Calculated properties

Within HSEsol, a sheet of Pb1 Se1 Te1 Zn1 in P3m1 (2 layers) (remark: doubtful) is found to have a VBM depth below vacuum of 5.87 eV. Hf3 S2 Se3 Ta1 Te3 in Pm was studied in HISS+SOC, where its calculated E_gap equals 0.00 eV. Within r2SCAN+D3(BJ), a sheet of tantalum telluride (TaTe₂) in P6̄m2 (1 layer) is found to have an average nearest-neighbor distance of 2.797 Å, a thickness d from the bottommost to the topmost atom of 3.622 Å and a lattice parameter a of 3.693 Å. The (1 0 1) face of RhCo₄ intermetallic in I4/mmm (10.1 Å film) was studied in r²SCAN, where its E_surf equals 2.52 J m-2. Within MACE-MPA-0 (machine-learned potential), the (1 1 0) face of CoPt₂Ni₄ intermetallic in C2/m (10.0 Å film) is found to have an E_surf of 2.42 J m-2. Within PBEsol+U, wolframite-type FeVO4 in P2/c (remark: not the ground state) is found to have a total magnetic moment per atom of 0.83 μB/atom. Substitutional Ti on the vanadium site (Ti_V) in V₄W₅ intermetallic in I4/mmm (8.33% Ti) was studied in PBEsol (remark: doubtful), where its DOS near EF (about ±0.4 eV) equals 0.849 states/eV per atom. Substitutional vanadium on the Al site in beta1-Cu₃Al in Fm3̄m (1 in 8) was studied in PET-OMat-S (machine-learned potential), where its substitution energy E_sub equals 1.65 eV. Hf₃ZrIn₃ intermetallic in P6₃/m was studied in HSE06, where its calculated E_gap equals 0.00 eV. Within rev-vdW-DF2, substitutional Cl on the Te site (Cl_Te) (next to 3 Sb) in Bi2 Ge1 Sb2 Te7 in P3̄m1 (1 in 21) is found to have a lattice parameter a of 4.377 Å, a lattice constant c of 23.37 Å, a doped-site bond distance d_avg, averaged over the 3 nearest neighbours of 3.004 Å and a relative change in volume per atom of -0.043 %. The (1 1 1) face of rubidium zirconium bromide (Rb₂ZrBr₆) in Fm3̄m (12.3 Å film) was studied in HISS, where its electron affinity equals 3.05 eV. Within PBEsol, a neutral N vacancy (site 3 of 3) in K2FeCuC6N6 in P-1 (32-atom cell, from the pure elements) is found to have a defect formation energy of 3.32 eV. Substitutional Nb on the vanadium site (Nb_V) in alpha-Sr₂VO₄ in I4/mmm (1 in 5) was studied in HSE06, where its net spin magnetisation per cell equals 5 μ_B and its maximum atom-resolved spin moment equals 1.022 μ_B. Within HSE03, a neutral In-on-Au antisite (In_Au) in Au₄In intermetallic in C2/m (30-atom cell) is found to have a DOS near EF (about ±0.4 eV) of 0.228 states/eV per atom. Within HSE06, lanthanum yttrium antimonide (La₃YSb₄) in Cmmm is found to have a DOS near EF (about ±0.4 eV) of 0.091 states/eV per atom. Within HISS, the (101̄0) face of Sr₂Au₃Ga₆ intermetallic in P6̄2m (6.8 Å film) is found to have a calculated E_gap of 0.00 eV.